DFT results

methylated amorphous SiO2 (a model of SiOCH), with 2.8 Si-CH3 and 1.4 OH per nm², carrying the product of C-H* + RuO4 → C-(RuO4·H)*, H2 adsorbed, cell footprint 1.45 nm² / r2SCAN+rVV10 (remark: one patch of a glass that a learned potential made; the slab may have a lower form) / shortest adsorbate–surface H–Ru distance (H of the adsorbate, Ru of the surface): 2.99 Å / q_Bader of the adsorbed molecule: 0.01 e
ZnInGaO₄ (indium gallium zinc oxide) (R3m, rhombohedral), Ca_Zn, 1 × 10²⁰ neutral defects per cm³, ordered configuration, averaged over crystal directions / HSE06 (partly with r2SCAN force constants) + T-matrix and Boltzmann transport (remark: the same calculation in r2SCAN missed its lab check; the real, disordered material conducts heat much less well) / LTC at 300 K with a 20 nm boundary MFP: 5.54 W/m-K / LTC at 300 K with a 100 nm boundary MFP: 9.77 W/m-K / LTC at 300 K with a 1000 nm boundary MFP: 16.4 W/m-K